Calculated properties

formula & system & theory & remark & result \\
\hline
amorphous In-Zn oxide (In:Zn = 2:1) & In atom (bonded to 5 O; 3.78 Å from the defect) at interstitial H (charge -1; as H on metal; nearest metals Zn at 1.6 Å, Zn at 1.7 Å, In at 2.9 Å, In at 3.3 Å and Zn at 3.6 Å) & HSE06 on r²SCAN geometries & such values missed their lab check, which had only other elements; a learned potential made the glass; usually not the lowest form at this charge; includes a lasting rearrangement of the glass & indium-115 quadrupolar coupling C_Q 162 MHz \\
amorphous In-Ga oxide (In:Ga = 2:1) & In atom (bonded to 5 O; 2.02 Å from the defect) at an O vacancy (charge +2; the missing O was bonded to 2 In and 1 Ga; nearest metals Ga at 2.0 Å, In at 2.0 Å, In at 2.5 Å, In at 3.4 Å and In at 3.4 Å) & r2SCAN meta-GGA & such values missed their lab check, which had only other elements; a learned potential made the glass & indium-115 quadrupolar coupling C_Q -62 MHz; electric-field-gradient (EFG) asymmetry η 0.25 \\